According to DFT (LDA), MoRu5 in Cm has a volume of 13.4 Å³/atom. At the MACE-MPA-0 (machine-learned potential) level, GaAl2AsSb2 in Imm2 shows a volume of 27.7 Å³/atom.